Calculated properties

According to HSE06-D3(BJ)//r2SCAN+rVV10, the reaction O-H* + SiH2Cl2 → O-SiH2Cl* + HCl (first ligand exchange) on hydroxylated bixbyite In2O3(111), with 3.4 bridging OH per nm² (1.78 nm² cell) (remark: not checked against measurements; other bonds change too) has an E_rxn (non-interacting reactants to non-interacting products) of -0.76 eV.
At the r2SCAN-D4/SMD//B3LYP-D4 level, the aqueous-phase oxidation of the germanium–silicon bond in GeH(OH)2-SiH3 (a model cluster for SiGe) using H2O2 as the oxidant along with NH3 (3 further explicit waters, etchant at 1 mol/L, its parts already together, multistep oxidation) (remark: this method missed its lab check; the change with temperature is unreliable; ωB97M-V's barriers for Ge and SiGe are far above those from measured etch rates) shows a lg(k/s⁻¹) per bond from Eyring theory at 80 °C and c(preassociated etchant) = 1 mol/L of 5.4.
According to harmonic transition-state theory on rev-vdW-DF2, cleavage of H from cyclo[CH2CH2CHCHCH2CHCHCH]*, yielding cyclo[CH2CHCHCH2CHCHCHCH]* and H*, on the (101) facet of Al/Cu-terminated θ-CuAl2 (remark: this method missed its lab check on barriers) has a lg(k_fwd/s⁻¹) at 200 °C of 2.9, a lg(k_fwd/s⁻¹) at 300 °C of 4.8 and a lg(k_fwd/s⁻¹) at 400 °C of 6.1.
At the rev-vdW-DF2 level, the band of the Si-C stretch of CH3 bonded to Si (mixed with the wag of SiH2 bonded to C and Si; one mode per cell) at the reacting site after the step SiH3CH3(g) → SiH2CH3* + H* (at the two atoms of one dimer (bare Si and bare Si)) on clean Si0.5Ge0.5(001)-(2×1) surface (2.5 nm² cell) (remark: not checked against measurements; the product may have lower forms) shows an I_IR per cell (E ⊥ surface) of 14 km/mol.